Relaxed structures from a DFT study of an As dangling bond (backed by two Ga and one In) near the interface of Al2O3 on In0.5Ga0.5As(110)

They can include metastable forms and reference structures, such as a clean host or a free molecule. Learned potentials proposed many of the starting structures, and made any amorphous part.

A reaction's end (Al60As54FGa30H5In24O90), relaxed in r2SCAN:
264
Lattice="11.849 0 0 0 12.4576 0 0.4713 -0.3127 30.4117" pbc="T T T"
F 4.65 12.428 0.013
H 3.698 12.354 0.108
As 1.579 4.122 0.169
As 1.547 8.196 0.211
As 7.347 8.268 0.178
As 7.799 4.145 0.43
As 1.523 12.407 0.371
Ga 3.044 6.173 0.507
Ga 9.067 1.913 0.648
Ga 8.877 6.455 0.662
Ga 8.931 10.031 0.728
Ga 2.623 10.227 0.93
As 7.756 12.284 0.851
Ga 2.653 2.11 0.953
H 8.586 12.304 2.115
In 0.184 4.13 2.403
In 6.081 4.153 2.493
In 0.232 8.196 2.488
In 6.031 8.203 2.463
As 4.402 6.156 2.586
As 10.392 6.189 2.581
In 0.116 12.347 2.595
As 10.454 2.032 2.656
As 4.405 2.112 2.66
As 4.361 10.237 2.652
As 10.413 10.221 2.671
In 5.8 12.389 2.657
As 1.667 4.113 4.608
As 7.622 4.091 4.625
As 7.594 8.229 4.595
Ga 8.959 2.002 4.667
Ga 3.042 2.054 4.737
Ga 3.105 6.144 4.677
Ga 8.991 6.172 4.654
As 1.715 8.204 4.653
Ga 3.049 10.287 4.739
Ga 8.951 10.305 4.676
As 1.717 12.388 4.676
As 7.556 12.388 4.664
In 11.94 -0.062 6.729
As 10.333 2.004 6.732
In 6.041 4.083 6.732
In 11.929 4.086 6.695
As 4.435 6.147 6.746
As 10.332 6.158 6.733
In 6.032 8.221 6.709
In 11.928 8.231 6.698
As 10.338 10.318 6.718
In 6.024 -0.057 6.788
As 4.422 2.019 6.786
As 4.445 10.307 6.758
As 1.689 -0.065 8.806
Ga 3.039 2.023 8.846
Ga 8.993 2.011 8.826
As 1.666 4.088 8.794
As 7.628 4.08 8.823
Ga 3.04 6.16 8.785
Ga 8.99 6.159 8.822
As 1.677 8.239 8.777
As 7.635 8.235 8.788
Ga 3.05 10.311 8.791
Ga 8.988 10.321 8.79
As 7.627 -0.06 8.851
As 4.433 6.151 10.821
As 4.456 10.309 10.81
As 10.338 10.32 10.849
In 11.949 -0.061 10.891
In 6.012 -0.046 10.923
As 4.41 2.015 10.916
As 10.341 2.013 10.91
In 6.027 4.077 10.907
In 11.954 4.076 10.908
As 10.356 6.156 10.899
In 6.03 8.22 10.861
In 11.949 8.244 10.875
As 1.745 -0.098 12.939
Ga 3.093 6.16 12.878
As 1.74 8.244 12.916
Ga 3.14 10.309 12.877
Ga 8.891 10.343 12.854
As 7.565 -0.025 13.024
Ga 3.095 1.996 13.026
Ga 8.958 2.019 12.985
As 1.746 4.081 12.963
As 7.583 4.097 13.024
Ga 8.972 6.156 12.965
As 7.595 8.218 12.96
In 11.838 -0.122 14.873
In 11.917 8.308 14.94
As 10.25 10.283 14.854
As 4.552 10.378 14.893
As 10.44 2.037 14.984
As 4.365 6.157 14.985
As 10.411 6.155 14.994
In 5.992 4.081 15.149
In 12.027 4.09 15.052
In 5.988 8.207 15.052
As 4.443 1.993 15.157
In 6.212 -0.018 15.32
Ga 2.602 6.459 16.69
Ga 2.981 10.294 16.743
As 1.599 -0.088 16.926
Ga 8.913 10.267 16.921
Ga 2.796 2.032 17.015
As 7.919 3.827 16.996
Ga 9.01 6.021 17.012
As 1.342 8.468 17.15
As 7.57 8.062 17.169
Ga 9.595 1.757 17.313
As 1.499 4.26 17.325
As 7.803 -0.022 17.441
H 3.928 10.381 18.007
H 7.175 3.972 18.31
O 3.587 6.648 18.322
O 10.337 9.99 18.271
O 10.81 2.82 18.448
O 9.98 5.543 18.85
O 3.412 1.449 18.887
O 10.481 0.486 19.013
O 4.985 4.07 19.122
Al 11.346 4.435 19.078
Al 10.997 11.344 19.184
Al 2.116 0.142 19.283
Al 3.795 5.288 19.394
Al 3.876 7.852 19.571
Al 7.051 8.441 19.61
O 5.178 9.03 19.575
Al 9.753 9.103 19.711
O 8.06 9.871 19.675
O 0.802 11.181 19.726
Al 11.182 1.821 19.949
O 8.777 7.662 19.869
Al 4.035 2.683 19.979
O 6.277 11.561 20.059
O 2.785 4.082 20.227
Al 9.011 6.028 20.248
O 1.12 1.365 20.261
O 2.312 8.372 20.342
Al 4.866 10.613 20.33
O 3.212 11.288 20.252
O 5.946 2.297 20.387
Al 6.254 4.015 20.372
O 0.726 5.71 20.408
O 7.357 5.388 20.529
O 4.534 6.5 20.515
Al 1.899 10.112 20.531
Al 6.328 0.675 20.74
O 10.966 3.61 20.731
O 11.298 8.544 20.653
O 10.083 10.749 20.747
Al 8.113 11.199 20.752
Al 0.801 7.401 20.89
O 8.061 0.53 21.083
O 6.709 7.945 21.384
Al 1.668 4.615 21.488
Al 5.952 6.316 21.597
O 10.684 1.192 21.67
O 3.565 2.14 21.665
Al 1.873 1.785 21.789
O 5.455 4.489 21.903
O 9.838 5.933 21.867
Al 11.188 9.954 21.96
O 5.271 0.415 22.072
O 1.196 9.962 22.144
O 4.991 10.185 22.1
Al 9.025 1.41 22.209
Al 10.229 4.202 22.235
O 7.774 10.488 22.385
O 1.155 3.199 22.521
Al 6.473 9.256 22.537
O 8.759 3.144 22.591
O 2.635 5.438 22.711
O 0.582 7.085 22.706
O 1.426 0.498 22.95
Al 11.476 0.422 23.048
Al 4.838 1.972 22.99
Al 10.64 7.153 22.997
O 5.212 6.584 23.166
O 10.427 8.881 23.165
Al 4.774 11.608 23.233
Al 4.334 5.021 23.329
O 11.051 11.24 23.288
O 8.963 0.438 23.684
O 11.149 4.392 23.716
Al 1.975 9.658 23.702
O 2.907 8.179 23.812
O 6.466 1.969 23.89
Al 1.976 6.619 23.909
Al 7.976 11.391 23.941
O 4.285 3.413 24.044
O 4.099 0.73 24.142
Al 7.613 3.305 24.099
O 3.213 10.892 24.119
O 6.152 8.735 24.167
O 6.275 11.689 24.187
Al 0.482 2.994 24.298
O 11.196 1.56 24.359
Al 4.543 7.647 24.39
Al 2.359 0.562 24.473
O 6.942 4.76 24.639
O 10.141 6.719 24.623
Al 10.729 10.034 24.586
O 3.607 6.025 24.905
O 0.708 9.669 24.9
O 8.881 10.274 24.947
O 2.074 2.234 24.962
Al 9.516 1.28 25.215
Al 6.029 0.666 25.275
O 8.849 2.932 25.333
Al 11.247 5.341 25.26
O 0.921 6.401 25.388
Al 3.709 2.786 25.581
O 7.776 0.478 25.917
O 12.1 3.843 25.857
Al 6.57 8.516 25.885
O 2.066 -0.205 26.027
Al 3.334 11.016 25.956
O 7.543 7.021 26.061
O 4.838 8.169 26.108
Al 9.292 7.039 26.16
O 5.022 1.789 26.335
Al 6.867 5.323 26.27
O 4.939 11.449 26.288
O 10.791 10.316 26.36
Al 3.796 5.613 26.638
O 3.005 3.989 26.739
O 10.219 5.654 26.764
O 2.532 9.703 26.813
Al 0.668 9.943 26.759
Al 9.003 10.102 26.778
O 10.105 1.418 26.871
O 7.159 9.823 26.908
Al 9.011 3.072 27.137
O 5.39 5.439 27.066
Al 1.2 6.823 27.136
Al 1.333 3.672 27.249
O 9.469 8.375 27.292
O 2.917 6.967 27.434
O 7.758 4.33 27.466
Al 3.763 8.568 27.498
O 12.165 8.278 27.585
Al 7.977 0.362 27.686
Al 5.781 10.742 27.677
Al 1.774 0.325 27.788
O 0.958 1.976 27.81
O 0.762 5.277 27.949
O 0.517 11.462 27.956
O 9.107 11.471 27.969
Al 4.981 1.201 28.099
O 6.337 -0.097 28.189
Al 11.098 1.857 28.24
O 8.066 2.01 28.248
O 3.398 0.547 28.26
O 10.424 3.511 28.31
Al 10.876 5.214 28.356
O 4.766 9.578 28.457
Al 10.683 8.255 28.63
Al 6.965 3.332 28.825
Al 10.745 11.483 28.794
O 5.442 2.597 28.992
O 10.517 6.605 29.36
O 10.706 0.714 29.504
O 10.596 9.814 29.501
H 4.568 5.873 29.755

A reaction's end (Al60As54FGa30H5In24O90), relaxed in r2SCAN:
264
Lattice="11.849 0 0 0 12.4576 0 0.4713 -0.3127 30.4117" pbc="T T T"
H 5.04 12.398 0.008
As 1.626 4.122 0.142
H 4.304 12.321 0.108
As 1.6 8.215 0.183
As 7.333 8.259 0.16
As 1.542 12.421 0.348
As 7.787 4.18 0.421
Ga 3.077 6.181 0.486
Ga 9.057 1.975 0.624
Ga 8.881 6.47 0.655
Ga 8.931 10.003 0.71
Ga 2.684 2.079 0.903
Ga 2.656 10.285 0.874
As 7.757 12.295 0.88
In 0.201 4.146 2.357
In 0.257 8.195 2.439
F 8.781 12.349 2.377
In 6.084 4.154 2.501
In 6.037 8.213 2.461
In 0.1 12.355 2.542
As 4.412 2.108 2.638
As 10.464 2.066 2.643
As 4.412 6.163 2.581
As 10.404 6.199 2.562
As 4.363 10.246 2.633
As 10.427 10.202 2.663
In 5.804 12.389 2.773
As 1.664 4.12 4.585
As 7.631 4.097 4.626
Ga 9.001 6.179 4.641
As 1.709 8.208 4.63
As 7.601 8.233 4.593
As 1.704 12.394 4.64
Ga 8.975 2.014 4.675
Ga 3.031 2.055 4.712
Ga 3.104 6.15 4.666
Ga 3.037 10.296 4.717
Ga 8.968 10.301 4.686
As 7.567 12.391 4.751
In 11.948 -0.058 6.712
As 10.346 2.012 6.739
In 6.039 4.088 6.726
In 11.938 4.093 6.684
As 4.431 6.152 6.739
As 10.337 6.162 6.725
In 6.029 8.226 6.701
In 11.936 8.231 6.69
As 4.427 10.302 6.748
As 10.351 10.318 6.729
In 5.983 -0.052 6.827
As 4.404 2.035 6.776
As 1.688 -0.061 8.798
Ga 3.032 2.032 8.842
Ga 8.995 2.015 8.825
As 1.664 4.097 8.792
As 7.627 4.083 8.818
Ga 3.043 6.164 8.784
Ga 8.989 6.163 8.813
As 1.676 8.238 8.776
As 7.633 8.239 8.781
Ga 3.044 10.311 8.788
Ga 8.988 10.324 8.79
As 7.625 -0.056 8.861
As 4.436 6.154 10.819
As 4.455 10.311 10.806
In 11.949 -0.058 10.883
In 6.01 -0.043 10.932
As 4.409 2.018 10.912
As 10.341 2.016 10.911
In 6.028 4.079 10.903
In 11.95 4.081 10.904
As 10.351 6.159 10.896
In 6.032 8.224 10.857
In 11.946 8.246 10.872
As 10.337 10.323 10.851
As 1.745 -0.096 12.935
Ga 3.093 6.162 12.875
As 1.739 8.246 12.914
Ga 3.14 10.31 12.874
Ga 8.891 10.345 12.856
As 7.565 -0.023 13.031
Ga 3.094 1.998 13.022
Ga 8.958 2.021 12.984
As 1.745 4.083 12.96
As 7.582 4.098 13.023
Ga 8.97 6.159 12.963
As 7.594 8.221 12.96
In 11.839 -0.121 14.87
In 11.92 8.309 14.94
As 10.251 10.283 14.856
As 4.55 10.379 14.893
As 10.441 2.038 14.982
In 12.028 4.091 15.05
As 4.363 6.157 14.984
As 10.412 6.156 14.993
In 5.987 8.208 15.05
In 5.989 4.08 15.144
As 4.439 1.991 15.158
In 6.211 -0.017 15.326
Ga 2.601 6.457 16.69
Ga 2.983 10.293 16.745
As 1.595 -0.092 16.929
Ga 8.915 10.266 16.923
Ga 2.793 2.028 17.015
As 7.915 3.828 16.994
Ga 9.011 6.02 17.01
As 7.57 8.06 17.168
As 1.343 8.467 17.153
Ga 9.589 1.763 17.308
As 1.498 4.257 17.326
As 7.804 -0.022 17.446
H 3.932 10.385 18.009
H 7.174 3.969 18.31
O 3.587 6.642 18.322
O 10.337 9.984 18.275
O 10.808 2.812 18.449
O 3.409 1.443 18.891
O 9.979 5.537 18.851
O 10.475 0.479 19.024
O 4.983 4.063 19.124
Al 11.344 4.428 19.078
Al 10.995 11.339 19.189
Al 2.113 0.137 19.285
Al 3.793 5.282 19.393
Al 3.873 7.846 19.572
Al 7.05 8.435 19.609
O 5.176 9.023 19.574
Al 9.751 9.097 19.714
O 8.058 9.865 19.676
O 0.799 11.175 19.732
O 8.776 7.655 19.872
Al 11.179 1.815 19.953
Al 4.032 2.678 19.981
O 6.275 11.555 20.061
O 2.783 4.077 20.229
Al 9.01 6.022 20.249
O 1.117 1.359 20.267
O 2.311 8.367 20.346
Al 4.863 10.606 20.326
O 3.209 11.283 20.254
O 5.944 2.292 20.394
Al 6.252 4.01 20.375
O 0.725 5.704 20.411
O 7.356 5.383 20.53
O 4.53 6.494 20.516
Al 1.897 10.107 20.536
Al 6.325 0.669 20.742
O 10.963 3.603 20.733
O 11.296 8.539 20.659
O 10.079 10.741 20.752
Al 8.111 11.192 20.753
Al 0.8 7.395 20.892
O 8.057 0.521 21.091
O 6.706 7.939 21.383
Al 1.667 4.61 21.49
Al 5.949 6.311 21.597
O 10.682 1.186 21.677
O 3.562 2.138 21.669
Al 1.871 1.78 21.793
O 5.453 4.486 21.905
O 9.838 5.926 21.869
Al 11.186 9.949 21.964
O 5.262 0.408 22.071
O 4.985 10.177 22.098
Al 9.022 1.402 22.215
Al 10.228 4.194 22.238
O 1.196 9.96 22.151
O 7.771 10.478 22.385
O 1.152 3.194 22.524
Al 6.468 9.249 22.536
O 8.758 3.136 22.595
O 2.632 5.434 22.713
O 0.58 7.08 22.707
O 1.429 0.492 22.957
Al 4.836 1.968 22.989
Al 10.639 7.149 22.998
Al 11.48 0.416 23.05
O 5.208 6.583 23.167
O 10.427 8.877 23.171
Al 4.77 11.6 23.228
Al 4.332 5.019 23.329
O 11.046 11.237 23.291
O 8.952 0.431 23.694
O 11.145 4.382 23.722
Al 1.976 9.658 23.71
O 2.904 8.176 23.819
O 6.463 1.961 23.886
Al 1.973 6.616 23.911
Al 7.969 11.38 23.94
O 4.286 3.41 24.044
Al 7.61 3.297 24.098
O 3.218 10.889 24.131
O 4.104 0.727 24.151
O 6.149 8.73 24.169
O 6.268 11.677 24.183
Al 0.482 2.99 24.302
O 11.194 1.553 24.363
Al 4.54 7.644 24.394
Al 2.361 0.558 24.483
O 6.942 4.754 24.635
O 10.14 6.711 24.622
Al 10.727 10.033 24.59
O 3.607 6.022 24.907
O 0.707 9.673 24.906
O 8.876 10.269 24.95
O 2.075 2.231 24.959
Al 9.516 1.274 25.214
Al 6.012 0.656 25.267
O 8.841 2.919 25.336
Al 11.247 5.333 25.264
O 0.92 6.394 25.389
Al 3.704 2.788 25.579
O 7.745 0.467 25.934
O 12.102 3.836 25.863
Al 6.569 8.51 25.886
O 2.075 -0.202 26.042
Al 3.343 11.022 25.968
O 7.54 7.014 26.06
O 4.836 8.172 26.114
Al 9.29 7.031 26.156
O 5.025 1.797 26.335
Al 6.865 5.315 26.266
O 4.949 11.477 26.299
O 10.787 10.321 26.364
Al 3.794 5.609 26.639
O 3.004 3.986 26.741
O 10.212 5.645 26.762
O 2.538 9.706 26.817
Al 0.668 9.945 26.762
Al 9.001 10.098 26.781
O 10.092 1.403 26.871
O 7.156 9.819 26.908
Al 9.004 3.061 27.139
O 5.389 5.429 27.064
Al 1.199 6.819 27.136
Al 1.334 3.668 27.262
O 9.467 8.37 27.284
O 2.917 6.963 27.431
O 7.752 4.319 27.462
Al 3.759 8.565 27.509
O 12.164 8.276 27.576
Al 7.967 0.356 27.694
Al 5.784 10.738 27.675
Al 1.78 0.314 27.819
O 0.961 1.966 27.809
O 0.756 5.276 27.949
O 0.517 11.451 27.957
O 9.093 11.463 27.986
Al 4.978 1.209 28.083
Al 11.101 1.846 28.229
O 6.332 -0.115 28.262
O 3.412 0.539 28.265
O 8.057 2.003 28.258
O 10.423 3.5 28.303
Al 10.871 5.206 28.353
O 4.765 9.586 28.462
Al 10.684 8.248 28.619
Al 6.959 3.336 28.829
Al 10.746 11.477 28.796
O 5.445 2.578 29.009
O 10.516 6.602 29.352
O 10.705 0.709 29.491
O 10.598 9.803 29.489
H 4.618 5.878 29.749

A reaction's end (Al60As54FGa30H5In24O90), relaxed in r2SCAN:
264
Lattice="11.849 0 0 0 12.4576 0 0.4713 -0.3127 30.4117" pbc="T T T"
As 1.793 8.411 0.133
As 1.696 4.23 0.165
As 7.374 8.291 0.214
As 1.563 0.111 0.381
As 7.822 4.147 0.452
Ga 3.161 6.309 0.466
Ga 3.005 10.524 0.64
Ga 9.046 1.892 0.74
Ga 8.906 6.47 0.704
Ga 8.925 10.069 0.793
As 7.722 12.294 0.821
Ga 2.747 2.207 0.95
In 0.363 8.32 2.34
In 0.24 4.206 2.364
In 6.12 4.221 2.518
In 6.067 8.29 2.493
As 4.504 2.142 2.647
As 4.458 6.234 2.591
As 10.491 6.296 2.568
As 4.455 10.365 2.625
In 0.128 12.426 2.566
As 10.487 2.106 2.673
As 10.462 10.292 2.668
In 5.963 -0.01 2.776
As 1.76 -0.007 4.631
As 1.719 4.166 4.584
As 7.69 4.179 4.631
Ga 9.079 6.256 4.646
As 1.754 8.278 4.589
As 7.66 8.299 4.605
As 7.699 0.004 4.723
Ga 3.098 2.107 4.708
Ga 9.035 2.103 4.705
Ga 3.14 6.213 4.66
Ga 3.099 10.355 4.68
Ga 9.042 10.351 4.702
In 0.152 -0.002 6.707
In 0.151 4.15 6.689
In 6.088 4.153 6.725
As 4.472 6.211 6.737
As 10.399 6.221 6.736
In 0.152 8.289 6.668
In 6.079 8.282 6.705
As 4.484 10.367 6.723
As 10.41 10.371 6.744
In 6.072 -0.004 6.787
As 4.475 2.078 6.768
As 10.404 2.074 6.759
As 1.738 -0.013 8.794
Ga 3.091 2.073 8.836
Ga 9.036 2.064 8.835
As 1.721 4.141 8.796
As 7.669 4.133 8.823
Ga 3.092 6.213 8.787
Ga 9.037 6.212 8.82
As 1.728 8.29 8.766
As 7.676 8.285 8.791
Ga 3.102 10.363 8.772
Ga 9.032 10.369 8.801
As 7.67 -0.01 8.857
As 4.47 6.194 10.833
As 4.492 10.351 10.806
In 6.05 -0.005 10.927
In 11.988 -0.019 10.878
As 4.448 2.057 10.918
As 10.379 2.056 10.921
In 6.066 4.12 10.908
In 11.993 4.119 10.901
As 10.394 6.199 10.905
In 6.067 8.263 10.865
In 11.99 8.287 10.863
As 10.376 10.361 10.864
As 1.767 -0.066 12.941
Ga 3.119 6.194 12.887
As 1.765 8.279 12.919
Ga 3.168 10.343 12.873
Ga 8.922 10.374 12.869
As 7.596 0.008 13.034
Ga 3.12 2.027 13.025
Ga 8.988 2.051 12.993
As 1.77 4.114 12.969
As 7.614 4.131 13.032
Ga 9.005 6.192 12.972
As 7.623 8.25 12.972
In 11.854 -0.104 14.875
As 10.26 10.304 14.884
As 4.577 10.405 14.892
As 10.456 2.057 15.002
As 4.382 6.181 15.001
As 10.431 6.187 15.016
In 11.945 8.341 14.951
In 6.007 4.105 15.147
In 12.04 4.114 15.054
In 6.008 8.231 15.058
As 4.46 2.014 15.162
In 6.236 0.007 15.326
Ga 2.61 6.471 16.705
Ga 3.023 10.318 16.754
As 1.608 -0.088 16.929
Ga 8.909 10.276 16.95
Ga 2.803 2.027 17.013
As 7.923 3.845 17.007
Ga 9.007 6.041 17.023
As 7.557 8.079 17.204
As 1.376 8.499 17.162
Ga 9.6 1.767 17.33
As 1.506 4.265 17.33
As 7.803 -0.006 17.468
H 3.974 10.431 18.014
H 7.172 3.999 18.318
O 10.311 9.976 18.317
O 3.566 6.645 18.356
O 10.809 2.819 18.48
O 3.41 1.426 18.881
O 9.971 5.53 18.887
O 10.499 0.476 19.03
O 4.96 4.061 19.127
Al 11.358 4.441 19.093
Al 10.976 11.327 19.229
Al 2.113 0.12 19.289
Al 3.766 5.274 19.414
Al 3.849 7.838 19.616
O 5.144 9.023 19.643
Al 7.019 8.437 19.663
O 8.035 9.859 19.739
O 0.79 11.16 19.735
Al 9.723 9.087 19.752
O 8.74 7.647 19.91
Al 11.21 1.805 19.963
Al 4.017 2.663 19.971
O 6.254 11.545 20.105
O 2.761 4.05 20.235
O 1.136 1.333 20.29
Al 8.99 6.013 20.273
O 3.191 11.275 20.296
O 5.939 2.285 20.38
Al 6.227 4.006 20.375
O 0.706 5.701 20.405
O 2.283 8.357 20.386
Al 4.843 10.607 20.398
O 4.52 6.48 20.541
O 7.331 5.378 20.562
Al 1.871 10.1 20.567
Al 6.338 0.672 20.746
O 11.263 8.528 20.696
O 11.043 3.596 20.757
O 10.06 10.737 20.8
Al 8.09 11.182 20.817
Al 0.77 7.382 20.923
O 8.071 0.518 21.08
O 6.678 7.944 21.445
Al 1.616 4.565 21.479
O 3.574 2.084 21.649
Al 5.938 6.296 21.625
O 10.7 1.161 21.683
Al 1.887 1.723 21.83
O 5.417 4.457 21.91
O 9.827 5.907 21.885
Al 11.152 9.925 22.013
O 5.361 0.424 22.145
Al 9.042 1.383 22.211
Al 10.26 4.185 22.235
O 1.161 9.954 22.18
O 4.962 10.211 22.185
O 7.713 10.505 22.461
O 1.176 3.145 22.554
O 8.795 3.127 22.572
Al 6.433 9.243 22.617
O 2.579 5.431 22.675
O 0.536 7.068 22.732
O 1.427 0.431 22.984
Al 4.834 1.984 22.975
Al 10.599 7.126 23.042
Al 11.484 0.379 23.059
O 5.185 6.548 23.187
O 10.39 8.856 23.223
Al 4.26 5.005 23.306
O 11.016 11.215 23.34
Al 4.78 11.644 23.314
O 8.929 0.434 23.695
O 11.163 4.363 23.724
Al 1.94 9.645 23.736
O 2.868 8.161 23.826
O 6.492 2.051 23.891
Al 1.93 6.587 23.918
O 4.252 3.397 24.033
Al 7.94 11.392 24.018
O 4.068 0.747 24.124
Al 7.696 3.354 24.072
O 6.095 8.743 24.249
O 3.146 10.916 24.204
Al 0.482 2.947 24.314
O 11.19 1.522 24.361
Al 4.507 7.612 24.393
O 6.235 11.727 24.354
Al 2.362 0.444 24.533
O 7.06 4.817 24.603
Al 10.69 10.014 24.648
O 10.083 6.665 24.654
O 3.522 5.957 24.868
O 2.038 2.14 24.977
O 0.689 9.671 24.95
O 8.851 10.286 25.013
Al 6.186 0.837 25.223
Al 9.542 1.277 25.222
O 8.894 2.941 25.33
Al 11.207 5.29 25.285
O 0.869 6.358 25.399
Al 3.657 2.726 25.538
O 7.836 0.542 25.922
O 12.07 3.782 25.877
Al 6.454 8.519 26.025
O 7.475 7.018 26.129
O 4.751 8.003 26.102
Al 3.26 10.866 26.052
O 2.14 -0.215 26.178
Al 6.862 5.303 26.25
Al 9.232 6.992 26.198
O 5.01 1.732 26.299
O 10.753 10.213 26.427
Al 3.754 5.517 26.587
O 4.805 11.098 26.592
O 2.963 3.894 26.724
O 10.184 5.607 26.795
Al 0.619 9.829 26.828
Al 8.941 10.038 26.845
O 10.126 1.404 26.883
O 2.462 9.552 26.907
O 5.344 5.23 26.961
O 7.132 9.793 27.04
Al 9.028 3.064 27.142
Al 1.152 6.742 27.155
Al 1.301 3.617 27.274
O 9.421 8.309 27.346
O 2.865 6.804 27.438
O 7.768 4.324 27.464
Al 3.725 8.378 27.533
O 12.107 8.179 27.632
Al 8 0.34 27.69
Al 1.723 0.253 27.926
O 0.967 1.918 27.877
Al 5.127 1.223 28.025
O 0.719 5.206 27.971
Al 5.67 10.58 28.031
O 0.498 11.375 27.995
O 9.106 11.45 27.982
O 6.348 -0.101 28.14
O 8.063 2.001 28.242
Al 11.084 1.814 28.285
O 10.419 3.467 28.348
O 3.499 0.506 28.357
Al 10.843 5.172 28.391
O 4.944 9.04 28.49
Al 10.627 8.206 28.677
Al 6.997 3.35 28.841
Al 10.723 11.432 28.821
O 5.469 2.594 28.977
H 3.711 -0.122 29.087
O 10.507 6.558 29.406
O 10.699 0.657 29.527
O 10.572 9.778 29.535
F 4.831 11.147 29.715
H 4.725 5.894 29.756
H 7.289 12.069 30.037
